Calculated properties

HSE06 predicts that Mn3Al2Sn [Cmmm, no. 65] has a net magnetization of 1.63 μ_B/atom. r²SCAN+D3(BJ) predicts that ordered Ge0.25Sn0.75S1.5Te0.5 [P3m1, no. 156] (sheared by +1.12% between the [11-20] and [1-100] axes) has a strain energy of 0.169 meV atom⁻¹ and a stress in shear of 0.253 GPa. LDA gives RuAu3Al4 [P4/mmm, no. 123] a density of states within about 0.2 eV of the Fermi energy of 0.396 states/eV per atom. HSE06 gives ordered Hg0.2Cd0.8Se0.2Te0.8 [Cm, no. 8] (P = 4.5 GPa) a calculated direct gap E_g,dir of 1.281 eV.